Calculated properties

low-density a-InGaZnO4 (ρ = 5.53 g/cm³), Ga atom (bonded to 4 O at 1.79 to 1.90 Å), defect-free quenched configuration #8; r2SCAN with semicore states (remark: such values missed their lab check; a learned potential made the glass); ⁷¹Ga quadrupole coupling constant (C_Q): -17.0 MHz